First-principles data

ZrPbTe (space group P4/nmm), on the lattice of ZrGeTe by DFT (LDA) → DOS within ~0.2 eV of EF 0.309 states/eV per atom
trigonal C1 N2 Ta6 (space group P312, trigonal) by hybrid DFT (HSE06) → DOS within ~0.2 eV of EF 0.240 states/eV per atom, Hill shear modulus 170.9 GPa, E_VRH 432.0 GPa, c11 523.8 GPa, c12 187.3 GPa, c13 192.7 GPa
trigonal Al2 N2 Ta1 Ti3 (space group P3m1, trigonal) by WC → DOS within ~0.2 eV of EF 0.438 states/eV per atom
orthorhombic Cr1 Ir5 (space group Cmmm, orthorhombic), keeping the CrCu5 lattice by HSEsol → DOS within ~0.2 eV of EF 0.532 states/eV per atom
cubic Al1 Co2 Mn1 (space group Fm-3m, cubic) by DFT (r2SCAN) → DOS within ~0.2 eV of EF 0.568 states/eV per atom, average Fermi velocity 1.893 10⁵ m/s, degree of spin polarisation around EF 30.95 %, max. atomic spin moment ms 2.918 μB
C54 titanium disilicide (space group Fddd, orthorhombic), -1.6% (100) biaxial strain by HSEsol → DOS within ~0.2 eV of EF 0.269 states/eV per atom
TiAs (space group P63/mmc), +3% uniaxial strain along [11-20] by DFT (r2SCAN) → DOS within ~0.2 eV of EF 0.480 states/eV per atom, E_strained − E_unstrained 7.377 meV/atom, uniaxial stress (tension positive) 4.525 GPa
In3Al2N3P2 (space group R3m) by hybrid DFT (HSE06) → DOS within ~0.2 eV of EF 0.052 states/eV per atom
tetragonal Al1 Mn1 Ni1 (space group P4/nmm, tetragonal) by DFT (LDA) → DOS within ~0.2 eV of EF 0.827 states/eV per atom
NaTl-type lithium aluminide, +2.25% (110) biaxial strain by hybrid DFT (HSE06) (remark: doubtful: the k-mesh, or the interpolation on it, may be too coarse) → DOS within ~0.2 eV of EF 0.129 states/eV per atom
rhombohedral Be1 Se2 Zn1 (space group R-3m, rhombohedral) by SG4 → DOS within ~0.2 eV of EF 0.218 states/eV per atom, average Fermi velocity 4.524 10⁵ m/s
tetragonal Mg1 Rh1 Zr2 (space group P4mm, tetragonal), under 4.5 GPa by LAK → DOS within ~0.2 eV of EF 0.456 states/eV per atom, average Fermi velocity 4.178 10⁵ m/s
H-phase Ti2AlN, -2% uniaxial deformation along [1-100] by HLE17 → DOS within ~0.2 eV of EF 0.507 states/eV per atom
AgSn2 (space group Pnnm) by WC → DOS within ~0.2 eV of EF 0.411 states/eV per atom
hexagonal Au1 Ca2 Cu1 P2 (space group P-6m2, hexagonal), +1% (10-10) biaxial strain by LAK → DOS within ~0.2 eV of EF 0.152 states/eV per atom
tetragonal Mg1 Pt6 Sn1 (space group P4/mmm, tetragonal), keeping the MgPt6Al lattice by DFT (PBEsol) → DOS within ~0.2 eV of EF 0.634 states/eV per atom
Ca3Al4Cd2 (space group P-62m) by DFT (LDA) (remark: doubtful) → DOS within ~0.2 eV of EF 0.459 states/eV per atom
trigonal Pt2 Rh1 (space group P-3m1, trigonal) by HSE12 → DOS within ~0.2 eV of EF 1.088 states/eV per atom, average Fermi velocity 4.977 10⁵ m/s
rhombohedral zinc silicon arsenide (ZnSiAs2) (space group R3m, rhombohedral), -2% (11-20) biaxial strain by WC → DOS within ~0.2 eV of EF 0.138 states/eV per atom
orthorhombic Ag1 Ir1 Nb1 Pt1 (space group Pmmm, orthorhombic) by hybrid DFT (HSE06) → DOS within ~0.2 eV of EF 0.767 states/eV per atom, average Fermi velocity 3.735 10⁵ m/s
ThSi2-type yttrium disilicide (space group I41/amd, tetragonal), +1.5% uniaxial deformation along [100] by MVS → DOS within ~0.2 eV of EF 0.406 states/eV per atom
Fe4Ga3 (space group I4/mmm) by hybrid DFT (HSE06) → DOS within ~0.2 eV of EF 0.241 states/eV per atom, degree of spin polarisation around EF -20.00 %, max. atomic spin moment ms 3.074 μB
MoB2 (space group I41/amd), on the lattice of TaB2 by vdW-DF3-opt2 → DOS within ~0.2 eV of EF 0.473 states/eV per atom
monoclinic Ga2 P1 Sb1 (space group C2/m, monoclinic) by BEEF-vdW → DOS within ~0.2 eV of EF 0.460 states/eV per atom, average Fermi velocity 8.399 10⁵ m/s